First-principles data

Compound	Symmetry	Theory	Electronic part of the relative permittivity (ε<sub>el</sub>)	Index of refraction	Double refraction	Below-gap reflectance	Electronic contribution to the polarizability [Å³ per formula unit]
Ba<sub>2</sub>AgTeO<sub>6</sub>	I4/m	hybrid DFT (HSE06)	5.38	2.32	0.416	0.158	20.9